PtBaRa in R-3m, no. 166 was studied in r2SCAN+rVV10, where its net magnetic moment equals 0.00 μB per atom. GaPtSe in P21/c, no. 14 was studied in r2SCAN, where its net magnetic moment equals 0.00 μB per atom. Within r2SCAN, Sn4Pt4Hf3Sc in P-43m, no. 215 is found to have a net magnetic moment of 0.00 μB per atom. Within r2SCAN, Pb2Hf2ScN2 in P2/m, no. 10 is found to have a net magnetic moment of 0.00 μB per atom. Within r2SCAN, β-diplatinum silicide is found to have a net magnetic moment of 0.00 μB per atom. Within r2SCAN+U+rVV10, RuCrCl6 in R3, no. 146 is found to have a net magnetic moment of 0.00 μB per atom. MgDyCsSe3 in Cmcm, no. 63 was studied in r2SCAN+rVV10 (remark: 4f moments left out), where its net magnetic moment equals 0.00 μB per atom. Within r2SCAN, HgMgSrAs2 in P3m1, no. 156 is found to have a net magnetic moment of 0.00 μB per atom. Within HSE06, Ta2CaO4 in Pbcm, no. 57 is found to have a net magnetic moment of 0.00 μB per atom. Within r2SCAN+rVV10, MnBi5GdGe5Te15 in Cm, no. 8 (remark: the magnetic order is undecided) is found to have a net magnetic moment of 0.44 μB per atom. Within r2SCAN, SnInNaO4 in Pmc21, no. 26 is found to have a net magnetic moment of 0.00 μB per atom. Within r2SCAN+rVV10, Al6AsP5 in C2 is found to have a net magnetic moment of 0.00 μB per atom.